r2SCAN+rVV10 run on α-cristobalite SiO2(101) with 4.9 single silanols per nm², band of the bend of OH bonded to Hf and Si (mixed with the Si-O stretch of O bonded to Hf and Si; 2 modes per cell) at the reacting site after the step O-HfCl3* + NH3 → O-HfCl2(NH2)* + HCl (earlier: HfCl4 binds at O-H and loses Cl as HCl), 1.6 nm² cell (remark: such values missed their lab check in r2SCAN+rVV10; the product may have lower forms) finished: harmonic frequency ω of the band's lowest-frequency mode = 1032 cm⁻¹, highest harmonic frequency in the band = 1057 cm⁻¹, harmonic frequency (E ⊥ surface) = 1053 cm⁻¹, ν̃_harm for in-plane polarised light = 1035 cm⁻¹
r2SCAN+rVV10 run on β-Si3N4(0001) with surface densities of 6.0 nm⁻² for NH2 and 6.0 nm⁻² for NH, band of the twist of NH2 bonded to two Si (one mode per cell) at the reacting site after the step N-MoCl4* + NH3 → N-MoCl3(NH2)* + HCl (earlier: MoCl5 binds at N-H and loses Cl as HCl; one surface proton had also moved), lateral cell size 1.5 nm² (remark: the product may have lower forms) finished: relative contribution of the named vibration to the band = 78 %
scalar-relativistic PBE0 run on isolated neutral H–Pb atom pair, lowest-lying state found, central collision (b = 0), energy in the centre-of-mass frame (remark: not checked against measurements; lacks spin-orbit coupling, which matters here) finished: classical turning point at 1 eV = 1.285 angstrom, classical turning point at 3 eV = 1.196 angstrom, classical turning point at 10 eV = 1.020 angstrom, classical turning point at 30 eV = 0.805 angstrom, classical turning point at 100 eV = 0.567 angstrom
r2SCAN+rVV10 run on wurtzite AlN with La on 8.33% of the cation sites, (0001) film at 0% biaxial strain, one quasi-random Al44La4N48 cell finished: average Bader charge of Al = 2.49 e, average Bader charge of La = 1.81 e, average Bader charge of N = -2.44 e
HSE06 on r2SCAN geometries run on amorphous In-Ga oxide (In:Ga = 2:1), In atom (bonded to 6 O; 3.52 Å from the defect) at interstitial H (charge -1; as H on metal; nearest metals In at 1.8 Å, In at 2.2 Å, Ga at 2.3 Å, In at 2.6 Å and Ga at 3.5 Å) (remark: such values missed their lab check, which had only other elements; a learned potential made the glass; usually not the lowest form at this charge) finished: ¹¹⁵In quadrupole coupling C_Q (eQV_zz/h) = 136 MHz
ωB97M-V//ωB97X-D3(BJ) run on gas-phase dissociation Co(MeCp)2 → Co(MeCp) + MeCp (remark: not checked against measurements) finished: bond cleavage energy at 0 K = 3.60 eV
HSE06 on r2SCAN geometries run on amorphous InGaZnO4 (cooled at 3 K/ps), O atom (of a hydroxyl; neighbours Ga at 1.92 Å (which has 5 O), In at 2.18 Å (5 O); H at 0.971 Å; 0.97 Å from the defect) at interstitial H (charge -1; as a hydroxyl; nearest metals Ga at 2.4 Å, In at 2.7 Å, Ga at 2.7 Å, In at 2.9 Å and Ga at 3.2 Å) (remark: such values missed their lab check; a learned potential made the glass; it may ionize in a larger cell; metals trap two of the electrons, and in HSE06 such forms are almost never as stable as charge +1; the sign means little, as η is near 1) finished: nuclear quadrupole coupling constant C_Q of ¹⁷O = 7.03 MHz, quadrupole asymmetry parameter η = 0.80
scalar-relativistic Hartree-Fock run on isolated neutral N–Zn atom pair, lowest potential curve found, separated-atom asymptote set to zero (remark: not checked against measurements) finished: interaction potential at an internuclear distance of 0.4 Å = 843.8 eV, interaction potential at an internuclear distance of 0.45 Å = 589.4 eV, interaction potential at an internuclear distance of 0.5 Å = 418.9 eV, interaction potential at an internuclear distance of 0.6 Å = 225.2 eV, interaction potential at an internuclear distance of 0.7 Å = 130.7 eV, interaction potential at an internuclear distance of 0.8 Å = 79.97 eV
RPBE + defect scattering theory run on nickel monoaluminide (NiAl) (Pm-3m), oxygen interstitial (O_i) (remark: not checked against measurements) finished: dρ_0/dc (c → 0) = 11.0 μΩ cm per at.%
LC-ωPBE-D3(BJ)/SMD//B3LYP-D4 run on aqueous cleavage of the Si-O bond of Si(OSiH3)F2-OSiH3 (a cluster model of SiO2) by water (helped by acetic acid), explicit solvation by 3 further H2O, 1 mol dm⁻³ etchant, by an associative mechanism (remark: this method missed its lab check; the change with temperature is unreliable) finished: log10 of the per-bond transition state theory rate in s⁻¹ at 80 °C in 1 M etchant = 4.4
PBE0-D3(BJ)//ωB97X-D3(BJ) run on the gas-phase dissociative electron attachment e⁻ + MoO2Cl2(SMe2) → MoOCl2(SMe2)⁻ + O (remark: not checked against measurements) finished: minimum energy thermochemically required for the reaction at 0 K = 3.76 eV
r2SCAN + Landauer transport run on S at the Σ3 (111)[1-10] symmetric tilt grain boundary (coherent twin) in fcc Rh, substituting for Rh, 5.33 solute atoms per nm² (remark: this method missed its lab check on pure metals' clean boundaries; may not be converged) finished: change in specific resistance relative to the clean grain boundary = 0.39 fΩ m², areal resistance = 0.463 fΩ m², mean electron reflectivity = 50.7 %, Landauer conductance per unit area = 1.094 ×10¹⁵ S/m²
r2SCAN-D4//ωB97X-D3(BJ) run on dissociative attachment of a free electron to ZnHF (gas phase, products ZnH⁻ and F) (remark: not checked against measurements) finished: minimum energy thermochemically required for the reaction at 0 K = 4.70 eV
HSE06-D3(BJ)//r2SCAN+rVV10 run on otherwise H-terminated Si(001)-(2×1) with rebonded SB steps, reaction Si3H8(g) → SiH(SiH3)2* + H* (dissociative adsorption) at two neighbouring rebonded atoms at a step's foot (bare Si and bare Si), 4.73 nm² slab cell (remark: not checked against measurements) finished: pre-reaction adsorption energy, negative when bound = -0.87 eV, energy of the product relative to the separated reactants = -3.05 eV
RPBE + dilute-defect thermodynamics run on AlCu (C2/m), native copper interstitial (Cu_i), beta = 125° (remark: not checked against measurements) finished: effective energy of formation of the defect at low temperature, stoichiometric crystal = 0.45 eV
RPBE ΔSCF on r2SCAN+rVV10 geometries run on uncovered (110) face of tungsten, surface W atom (bonded to 10 W, and to O and C of the adsorbate; 0.1 Å above the adsorbate-free surface's top heavy atom; one of 3 alike) beside reacted tricarbonyl(1,3-cyclohexadiene)ruthenium (split into C8H8O2Ru (on W) and CO (on W)), surface coverage 0.88 nm⁻² (remark: its lab check passed, but had no case like this; other products may be lower) finished: EB(W 4f7/2) (EF = 0, calibrated to one experimental line) = 31.59 eV, W 4f7/2 core-level shift with respect to the substrate line = 0.20 eV